{"compound": "ordered W0.5Mo0.5Se2", "space_group": "No. 187", "system": "on the lattice of WMoS4", "method": "rev-vdW-DF2", "mean distance to the nearest neighbour [Å]": 2.507, "mean distance from the Se site to its 3 nearest neighbours [Å]": 2.507}
{"compound": "AlMo", "space_group": "No. 123", "method": "WC", "density of states within about 0.2 eV of the Fermi level [states/eV per atom]": 0.695, "mean Fermi velocity [10⁵ m/s]": 6.581}
{"compound": "GeHf2O6", "space_group": "No. 21", "method": "r²SCAN", "calculated smallest direct gap [eV]": 4.991}
{"compound": "ordered K0.5Li0.5Se", "space_group": "No. 194", "method": "MACE-MPA-0+D3(BJ) (machine-learned potential)", "remark": "without LO-TO splitting", "highest zone-center phonon [cm⁻¹]": 226}
{"compound": "SnGe2Sb2Te6", "space_group": "No. 160", "method": "optB88-vdW", "density of states within about 0.4 eV of the Fermi level [states/eV per atom]": 0.261}
{"compound": "InScAsCl", "space_group": "R3m", "system": "at 8 GPa", "method": "DFT-LDA", "electron effective mass [electron masses]": 1.34}
{"compound": "PbMgSeTe", "space_group": "No. 156", "method": "r²SCAN", "electron effective mass [electron masses]": 0.39}
{"compound": "Re2S3Se", "system": "sheet", "method": "r²SCAN", "density of states within about 0.2 eV of the Fermi level [states/eV per atom]": 0.285, "mean in-plane Young's modulus of the sheet [N/m]": 93.41}
{"compound": "SrCaCd4Sb4", "space_group": "P-3m1", "system": "-1% biaxial strain in the (0001) plane", "method": "GGA-PBEsol", "strain normal to the (0001) plane [%]": 0.769}
{"compound": "PbGeHf2O6", "space_group": "P4/mmm", "method": "SevenNet-l3i5 (machine-learned potential)", "formation energy [eV per atom]": -2.4}
{"compound": "RuFeAl2", "space_group": "No. 123", "system": "at 6 GPa", "method": "GGA-PBE", "lattice constant a [Å]": 2.924, "lattice constant c [Å]": 5.829, "density [g/cm³]": 7.026, "mean distance to the nearest neighbour [Å]": 2.515}
{"compound": "Si3CGe2", "space_group": "No. 8", "system": "-1% biaxial strain in the (010) plane", "method": "GGA-PBEsol", "volume [Å³ per atom]": 17}